DFT results

When the cubic F6TiV(210) surface in Fm-3m, No. 225 (F (out of TiVF4) termination above half a layer of F, TiVF3 (out of TiVF4) and 2 F, from the bulk band edges) is calculated with HSE06, the electron affinity is 4.5 eV.
When the orthorhombic BeS2Zn(110) surface in Pna2_1, No. 33 (ZnS termination above ZnS, from the bulk band edges) is calculated with r²SCAN, the electron affinity is 2.3 eV.
When the rhombohedral ordered BaTe0.5Se0.5(10-11) surface in R-3m, No. 166 (half a layer of Te termination above Ba, from the bulk band edges) is calculated with HSE06, the electron affinity is 2.9 eV.
We ran r²SCAN on the (112) surface of AlAsO4 in I-4 (ending in half a plane of O over AlAs, from the bulk band edges) and found that its electron affinity is 5.2 eV.
We ran HSE06 on the orthorhombic CsSmTe3Zn(001) surface in Cmcm, No. 63 (half a layer of CsZnTe termination above Te, from the bulk band edges) (remark: 4f levels left out) and found that its electron affinity is 2.8 eV.
When the monoclinic C12H12Cl4Cu2N6(001) surface in C2/c, No. 15 (H termination above CH, H (out of CuH), C (out of C2H), C, Cl, N, C, CH (out of C2H), Cu (out of CuH), C and NH2Cl, from the bulk band edges) is calculated with HSE06, the electron affinity is 3.0 eV.
When the monoclinic ordered Zr0.5Ti0.5O2(11-1) surface in P2/c, No. 13 (2 O termination above O, from the bulk band edges) is calculated with HSE06, the electron affinity is 3.7 eV.
When the orthorhombic Ga2O4Sn(010) surface in Ama2, No. 40 (2 Ga termination above 3 O, from the bulk band edges) is calculated with HSE06, the electron affinity is 2.6 eV.
Experiment gives AsGa (F-43m) an electron affinity of 4.07 eV (p-type). We ran r²SCAN on the wurtzite AsGa(21-30) surface in P6_3mc, No. 186 (AsGa termination above AsGa, from the bulk band edges) and found that its electron affinity is 4.0 eV.
When the orthorhombic MgNiO3(100) surface in Pnma, No. 62 (2 O termination above Mg, from the bulk band edges) is calculated with r2SCAN+U, the electron affinity is 6.7 eV.
When the rhombohedral KS2Sm(0001) surface in R-3m, No. 166 (half a layer of K termination above S, from the bulk band edges) is calculated with r2SCAN+rVV10 (remark: 4f levels left out), the electron affinity is -0.2 eV.
We ran HSE06 on the monoclinic Ag2HgS2Se2Sn(100) surface in C2, No. 5 (Ag termination above Se, from the bulk band edges) and found that its electron affinity is 4.8 eV.
We ran HSE06 on the cubic Cl6Cs2LiLu(110) surface in Fm-3m, No. 225 (half a layer of Cl termination above Cs2LiLuCl2, from the bulk band edges) and found that its electron affinity is 1.8 eV.
We ran HSE06 on the monoclinic Ba2CaIn2P4(010) surface in C2/m, No. 12 (Ba2CaIn2P4 termination above Ba2CaIn2P4, from the bulk band edges) and found that its electron affinity is 2.7 eV.
We ran r²SCAN on the double perovskite La2LiO6Os(001) surface (half a layer of La2O2 termination above 2 O, LiOs, 2 O, La2O2 and 2 O, from the bulk band edges) and found that its electron affinity is 1.9 eV.
When the (100) surface of Ba6TeSe2S3 in C2/m (ending in BaSeS over Ba, from the bulk band edges) is calculated with HSE06, the electron affinity is 2.0 eV.
When the tetragonal MgO6Ru2(100) surface in P4_2/mnm, No. 136 (2 O termination above O, from the bulk band edges) is calculated with r²SCAN, the electron affinity is 6.3 eV.
When the (001) surface of SrSnF4 in P4/nmm (ending in Sn over 2 F, from the bulk band edges) is calculated with r2SCAN+rVV10, the electron affinity is 2.2 eV.
We ran HSE06 on the monoclinic Ca2InO6Rh(10-1) surface in P2_1/c, No. 14 (O termination above O, O and Ca2InRh, from the bulk band edges) and found that its electron affinity is 5.1 eV.
When the monoclinic As14Ba3(010) surface in P2_1/c, No. 14 (half a layer of BaAs2 termination above As, As, As, Ba, As, 2 As, 2 As, As, Ba, As, As, As and BaAs2, from the bulk band edges) is calculated with HSE06, the electron affinity is 2.3 eV.
We ran r²SCAN on the monoclinic MnSe4V2(20-1) surface in C2/m, No. 12 (Se termination above VSe, from the bulk band edges) and found that its electron affinity is 4.8 eV.
When the monoclinic Bi3InSe8Sn2(20-1) surface in C2/m, No. 12 (half a layer of Bi termination above Sn, from the bulk band edges) is calculated with r2SCAN+rVV10, the electron affinity is 4.2 eV.
When the cubic AsPPt(100) surface in P2_13, No. 198 (AsP termination above Pt, from the bulk band edges) is calculated with HSE06, the electron affinity is 4.6 eV.
When the tetragonal Ga3Ru(001) surface in P4_2/mnm, No. 136 (half a layer of Ga termination above Ga, from the bulk band edges) is calculated with HSE06, the electron affinity is 3.7 eV.
We ran r²SCAN on the tetragonal ErO4V(101) surface in I4_1/amd, No. 141 (Er termination above 2 O, from the bulk band edges) (remark: 4f levels left out) and found that its electron affinity is 2.9 eV.
When the double perovskite Ba2CoMoO6(110) surface (2 O termination above Ba2CoMoO2, from the bulk band edges) is calculated with r2SCAN+U, the electron affinity is 3.6 eV.
When the monoclinic CoCuO8P2(001) surface in P2_1/m, No. 11 (O termination above P, from the bulk band edges) is calculated with HSE06 (remark: The electron affinity lies outside the usual range, so it may be wrong), the electron affinity is 8.2 eV.
When the (130) surface of LaSi2P6 in Cmc21 (ending in 3 P over LaSiP2, LaSiP, P, 3 P, P, LaP, P, LaSiP, Si2P2, SiP, P, SiP, P, SiP3, SiP3, P, SiP, P, SiP, Si2P2, LaSiP, P, LaP, P, 3 P, P, LaSiP, LaSiP2, 3 P and P, from the bulk band edges) is calculated with HSE06, the electron affinity is 3.6 eV.
When the (112) surface of Ni2P2Se3S3 in P1 (ending in S (out of PS) over Se, Ni, P (out of PS) and Se, from the bulk band edges) is calculated with HSE06, the electron affinity is 3.8 eV.
When the (101) surface of Mg2SnGeP4 in I-4 (ending in half a plane of P over Mg, P and Sn, from the bulk band edges) is calculated with HSE06, the electron affinity is 2.9 eV.
We ran r²SCAN on the orthorhombic Ba4F4Ga2MnS6(201) surface in Cmce, No. 64 (S termination above Ga, from the bulk band edges) and found that its electron affinity is 2.0 eV.
We ran r2SCAN+rVV10 on the orthorhombic ordered InAs0.75P0.25(001) surface in Pmm2, No. 25 (In termination above AsP, from the bulk band edges) and found that its electron affinity is 4.2 eV.